DFT results

With r2SCAN+rVV10, we obtain for SiMe2(NMe2)2 adsorbed on bare In0.5Ga0.5As(110) (coverage 0.69 per nm², intact) (remark: the alloy is an ordered stand-in) a d_min(N_ads-In_surf) of 2.39 angstrom, a largest change in silicon-nitrogen bond length on adsorption of 0.101 angstrom, a largest change in carbon-nitrogen bond length on adsorption of 0.033 angstrom and a largest change in silicon-carbon bond length on adsorption of -0.015 angstrom.
With r2SCAN+rVV10, we obtain for SiMe3(NHSiMe3) adsorbed on fluorinated bixbyite In2O3(111), with 3.4 bridging F per nm² (molecular adsorption, coverage 0.56 nm⁻²) a d_min(N_ads-In_surf) of 2.65 angstrom, a min. d(H···F), H-bond with the adsorbed molecule's N-H as the donor of 2.03 angstrom, a largest change in silicon-nitrogen bond length on adsorption of 0.074 angstrom, a largest change in nitrogen-hydrogen bond length on adsorption of 0.020 angstrom and a largest change in silicon-carbon bond length on adsorption of -0.013 angstrom.